the Sn$_{9}$As$_{6}$OS$_{2}$(0 0 1) surface (Cm) was studied in r²SCAN, where its surface energy equals 0.3 J/m^2.
WSi$_{7}$Se$_{8}$S$_{7}$F (P1) was studied in r²SCAN+rVV10, where its theoretical density equals 3.57 g/cm³, its formation energy with respect to competing phases equals 176 meV/atom and its E$_{coh}$ equals 4.18 eV atom⁻¹.
Within r²SCAN, Al$_{31}$MnO$_{47}$F (P1) is found to have a theoretical density of 4.10 g/cm³, a formation energy with respect to competing phases of 121 meV/atom and an E$_{coh}$ of 6.28 eV atom⁻¹.
Within r²SCAN, the AlBeCo$_{2}$(1 1 0) surface (Fm$\bar{3}$m) (non-spin-polarized) is found to have a workfunction of 4.8 eV.
The (1-10) surface of Gd12YCu3O24 (P-1) was studied in r²SCAN, where its surface energy equals 0.8 J/m^2.
GaCd$_{5}$Cu$_{2}$S$_{8}$ (P$\bar{4}$2m) was studied in r²SCAN (remark: the magnetic order is undecided), where its largest site-resolved magnetic moment equals 0.28 Bohr magnetons, its magnetic polarization J equals 0.03 T, its magnitude of the spin polarization at the Fermi level equals 72 % and its energy of the lowest non-ferromagnetic order relative to the ferromagnetic state equals 1 meV per magnetic atom.
Within r²SCAN, AlCo$_{4}$FeMnSi (P4/mmm) is found to have a volume of 11 Å³/atom.
Within PBEsol, RbSnCl3 (Pnma) is found to have a theoretical density of 3.27 g/cm³ and a formation energy with respect to competing phases of 4 meV/atom.
LaHfTi2Ta3N10 (Amm2) was studied in r²SCAN, where its volume equals 13 Å³/atom.
RbTaO$_{3}$ (rubidium tantalate) (Pm$\bar{3}$m) was studied in HSEsol, where its heat of formation equals -2.7 eV atom⁻¹.
The (120) surface of KVO3 (Pbcm) was studied in r²SCAN+U+rVV10, where its ionisation energy equals 7.2 eV.
Within PBEsol, the In$_{26}$Zr(1 0 3) surface (I4/mmm) is found to have a surface energy of 0.5 J/m^2.
Within HSE06, UYO$_{4}$ (R$\bar{3}$m) is found to have a calculated smallest valence-to-conduction band separation at the same k-point of 2.87 eV.
K$_{2}$Ba$_{4}$C$_{12}$H$_{7}$ (P$\bar{3}$m1) was studied in r²SCAN+rVV10, where its volume equals 15 Å³/atom.
Within GW (G₀W₀@r²SCAN), HfAlNaO$_{4}$ (Pnma) (start: r²SCAN) is found to have a calculated energy band gap of 7.0 eV.
ZnO2 (Pa-3) was studied in r²SCAN for the defects, against the other code's G0W0 band edges, where its p-type pinning level above the G0W0 valence band edge equals -0.11 eV.